Crystal	Space group	System	Method	Remark	Result	measured
LuHO	F-43m	-	DFT-r2SCAN	-	E<sub>f</sub> -2.5 eV atom⁻¹	-
Ba<sub>2</sub>RuC<sub>18</sub>H<sub>18</sub>Cl<sub>6</sub>	P-3	-	r²SCAN+rVV10	-	magnetization M 0.0 μB per atom	-
O6 Sr3 W1	P4<sub>3</sub>	-	r²SCAN+U	-	compression modulus 105 GPa	-
Al4 Co1 Fe2 Mn1	P4/mmm	-	DFT-r2SCAN	-	E<sub>f</sub> -0.3 eV atom⁻¹	-
Ge1 Pb3 S1 Te3	R3m	-	r²SCAN+rVV10	-	G-modulus 15 GPa; Young's modulus of elasticity 38 GPa	-
Bi2 Cs1 In1 Sb2	Pnma	-	DFT-HSE06	-	computed E<sub>g</sub>^dir 0.45 eV	-
Au3 Ge2 P6 Si3	I-43m	temperature: 900, bands: hse06, carriers: holes, doping: 19	phonons at Γ and the response to a field (r²SCAN)	-	low-frequency dielectric constant used as input to AMSET 24.1; effective polar-mode energy E<sub>po</sub> 13 meV	-
Ir1 O7 Sm3	P2<sub>1</sub>2<sub>1</sub>2<sub>1</sub>	temperature: 300	DFT-r2SCAN	without scattering by spins	lattice contribution to the thermal conductivity at 300 K, maximized over direction (Boltzmann equation, r2SCAN functional) 2.89 W/m-K; r2SCAN-BTE orientationally averaged lattice thermal conductivity at 300 K in the isotopically pure limit 2.43 W/m-K; r2SCAN phonon thermal conductivity in the a direction at 300 K from Boltzmann transport theory 2.61 W/m-K; κ<sub>L</sub> along b at 300 K (r2SCAN, phonon BTE) 1.73 W/m-K; κ<sub>L</sub>,c(300 K) from DFT (r2SCAN) + phonon BTE 2.89 W/m-K	-
Na3VOS3	Cmc21	temperature: 300	DFT-r2SCAN	-	κ<sub>L</sub>,c(300 K) from DFT (r2SCAN) + phonon BTE 1.62 W/m-K	-
Bi1 Cu2 O4	Imma	-	r²SCAN+U, with independent particles	-	193 nm k value of the film 0.78; film n at 193 nm 2.11	-
As1 S1 Sc1(103) surface	Pnma	-	DFT-r2SCAN	-	surface formation energy 0.7 J m-2	-
Mg4 Mn1 S1 Te4	I-4	-	r²SCAN+rVV10	-	density 3.79 g/cm3; formation energy with respect to competing phases 36 meV per atom; cohesive energy 3.42 eV atom⁻¹	-
Hf2 Os2 Pd1 Pt1 Sb4 Zr2	Pmm2	-	DFT-r2SCAN	-	compression modulus 152 GPa	-
Al2 Ge1 S1(110) surface	I-42d	-	DFT-r2SCAN	-	E<sub>vac</sub> − E<sub>VBM</sub> 5.2 eV	-
chrysoberyl (BeAl<sub>2</sub>O<sub>4</sub>)	-	temperature: 300	DFT-r2SCAN	-	κ<sub>L</sub>,c(300 K) from DFT (r2SCAN) + phonon BTE 34.84 W/m-K	thermal conductivity 23 W/(m K) (single crystal, undoped)
Li3 Mo4 S14 Sc3	P1	-	DFT-HSE06	-	computed bandgap energy 0.5 eV	-